At the SevenNet-l3i5+D3(BJ) (machine-learned potential) level, Al<sub>6</sub>GaN<sub>7</sub> in R3m (+1% biaxial strain in the (0001) plane, other dimensions held) shows a ΔE vs. the undeformed cell of 3.405 meV/atom and a mean biaxial stress (tension positive) of 5.035 GPa.
At the PET-OMAD-S (machine-learned potential) level, Mo<sub>2</sub>WTa<sub>2</sub> in Fmmm (+1.6% uniaxial strain along [001], other dimensions held) shows a ΔE vs. the undeformed cell of 4.204 meV/atom and a uniaxial stress σ (positive in tension) of 5.096 GPa.